Calculated properties

At the r²SCAN+D4 level, GeAs (space group C2) shows a total magnetic moment per atom of 0.00 Bohr magnetons per atom. At the r²SCAN+U level, Lu3Ga3Cr2O12 (space group Ia-3d) shows a total magnetic moment per atom of 0.00 Bohr magnetons per atom. According to HSE06, RbPO3 (space group Pnma) has a total magnetic moment per atom of 0.00 Bohr magnetons per atom. At the r²SCAN+rVV10 level, NaScRhAs (space group F-43m) shows a total magnetic moment per atom of 0.00 Bohr magnetons per atom. According to r2SCAN, K9Pb (space group P63/m) has a total magnetic moment per atom of 0.08 Bohr magnetons per atom. According to r2SCAN, BiTiRuO6 (space group P312) has a total magnetic moment per atom of 0.00 Bohr magnetons per atom. At the r²SCAN+U+rVV10 level, VReCl6 (space group P-31c) shows a total magnetic moment per atom of 0.00 Bohr magnetons per atom. At the r2SCAN level, CsNa4Cu (space group I4/mcm) shows a total magnetic moment per atom of 0.00 Bohr magnetons per atom. At the r2SCAN level, NaCoSe (space group Pmma) shows a total magnetic moment per atom of 0.00 Bohr magnetons per atom. According to r²SCAN+U+rVV10, Mn3TeCl4 (space group P3m1) (remark: the magnetic order is undecided) has a total magnetic moment per atom of 0.62 Bohr magnetons per atom. According to r²SCAN+rVV10, Ag2TiBr6 (space group P-31m) has a total magnetic moment per atom of 0.00 Bohr magnetons per atom. At the r²SCAN+rVV10 level, MnCrOF5 (space group P1) shows a total magnetic moment per atom of 0.00 Bohr magnetons per atom. According to r2SCAN, U3Rh4Ge4 (space group Cm) (remark: the magnetic order is undecided) has a total magnetic moment per atom of 0.58 Bohr magnetons per atom. According to r²SCAN+rVV10, Ta2Te (space group P4/mmm) has a total magnetic moment per atom of 0.00 Bohr magnetons per atom. At the r²SCAN+rVV10 level, Cs2GeI6 (space group Fm-3m) shows a total magnetic moment per atom of 0.00 Bohr magnetons per atom. At the r2SCAN level, K2AgInF6 (space group R-3) shows a total magnetic moment per atom of 0.00 Bohr magnetons per atom. At the r²SCAN+U+rVV10 level, wolframite-type MnMoO4 shows a total magnetic moment per atom of 0.00 Bohr magnetons per atom. According to PBE, RbSi2BO6 (space group Cc) has a total magnetic moment per atom of 0.00 Bohr magnetons per atom. At the optB86b-vdW level, TmTe3 (space group Cmcm) (remark: 4f moments left out) shows a total magnetic moment per atom of 0.00 Bohr magnetons per atom. According to r2SCAN, Cs2K3TlO4 (space group P21/m) has a total magnetic moment per atom of 0.00 Bohr magnetons per atom. According to r²SCAN+U, Mg4Mn2HfO8 (space group I4/mmm) has a total magnetic moment per atom of 0.00 Bohr magnetons per atom. At the PBEsol level, Na2Ca3Sb4 (space group P21/c) shows a total magnetic moment per atom of 0.00 Bohr magnetons per atom. At the r2SCAN level, GdTa5Os4 (space group P4/m) shows a total magnetic moment per atom of 0.00 Bohr magnetons per atom. According to r2SCAN, cubic Ag3PO4 has a total magnetic moment per atom of 0.00 Bohr magnetons per atom. At the r²SCAN+rVV10 level, AgI4Br5 (space group C2) shows a total magnetic moment per atom of 0.00 Bohr magnetons per atom. At the r²SCAN+rVV10 level, K2PdBr5 (space group C2/m) shows a total magnetic moment per atom of 0.00 Bohr magnetons per atom. According to r²SCAN+rVV10, Cs2Ra2V3F12 (space group R-3) (remark: the magnetic order is undecided) has a total magnetic moment per atom of 0.16 Bohr magnetons per atom. According to r²SCAN+U, Mn2TiO6 (space group P42/mnm) has a total magnetic moment per atom of 0.00 Bohr magnetons per atom. According to HSE06, BaLu2HfO6 (space group R3) has a total magnetic moment per atom of 0.00 Bohr magnetons per atom. According to r²SCAN+U, MnV4O5 (space group Immm) has a total magnetic moment per atom of 0.00 Bohr magnetons per atom. According to r2SCAN, Hf2TcRu (space group Fm-3m) has a total magnetic moment per atom of 0.00 Bohr magnetons per atom. According to r²SCAN+rVV10, TlFeSbBr6 (space group P-1) (remark: the magnetic order is undecided) has a total magnetic moment per atom of 0.44 Bohr magnetons per atom.